formula	symmetry	method	lattice constant a [angstrom]	lattice constant b [angstrom]	c lattice constant [angstrom]
ordered Cd0.5Hg0.5Te	P1, no. 1	GGA-PBE	4.665	8.049	11.35